DFT results

Within ωB97M-V//PBE0-D3(BJ), the gas-phase reaction Ta(tBu)F4 → TaF4 + tBu is found to have an enthalpy of bond dissociation at 298 K of 247.6 kJ/mol, a reaction Gibbs free energy at 298 K and 1 bar of 191 kJ/mol, a reaction Gibbs free energy at 500 K and 1 bar of 151 kJ/mol and a reaction Gibbs free energy at 700 K and 1 bar of 112 kJ/mol.
Within ωB97M(2)//PBE0-D3(BJ), the gas-phase reaction LaCl2(NEt2) → LaCl2 + NEt2 (remark: not checked against measurements) is found to have an enthalpy of bond dissociation at 298 K of 367.9 kJ/mol.
the gas-phase reaction Si(CH2Ph)(OMe)3 → Si(OMe)3 + CH2Ph was studied in CCSD(T)//PBE0-D3(BJ), where its enthalpy of bond dissociation at 298 K equals 356.3 kJ/mol.
Within ωB97M-V//PBE0-D3(BJ), the gas-phase reaction SnH3(OMe) → SnH2(OMe) + H is found to have an enthalpy of bond dissociation at 298 K of 309.2 kJ/mol, a reaction Gibbs free energy at 298 K and 1 bar of 273 kJ/mol, a reaction Gibbs free energy at 500 K and 1 bar of 248 kJ/mol and a reaction Gibbs free energy at 700 K and 1 bar of 222 kJ/mol.
the gas-phase reaction NbBr4 → NbBr3 + Br was studied in ωB97M(2)//PBE0-D3(BJ) (remark: not checked against measurements), where its enthalpy of bond dissociation at 298 K equals 340.8 kJ/mol.
Within PBE0-D3(BJ), the gas-phase reaction BiCl2(OH) → BiCl2 + OH (remark: not checked against measurements) is found to have an enthalpy of bond dissociation at 298 K of 295.5 kJ/mol and a ΔS(298 K, 1 bar) for the reaction of 145 J/(mol K).
Within ωB97M-V//PBE0-D3(BJ), the gas-phase reaction Ge(NMe2)2(OiPr)2 → Ge(NMe2)2(OiPr) + OiPr (remark: not checked against measurements) is found to have an enthalpy of bond dissociation at 298 K of 389.5 kJ/mol, a reaction Gibbs free energy at 298 K and 1 bar of 326 kJ/mol, a reaction Gibbs free energy at 500 K and 1 bar of 280 kJ/mol and a reaction Gibbs free energy at 700 K and 1 bar of 235 kJ/mol.
the gas-phase reaction ZnMe2(NHMe2) → ZnMe2 + HNMe2 was studied in ωB97M-V//PBE0-D3(BJ) (remark: not checked against measurements), where its enthalpy of bond dissociation at 298 K equals 37.8 kJ/mol, its reaction Gibbs free energy at 298 K and 1 bar equals -2 kJ/mol, its reaction Gibbs free energy at 500 K and 1 bar equals -31 kJ/mol and its reaction Gibbs free energy at 700 K and 1 bar equals -59 kJ/mol.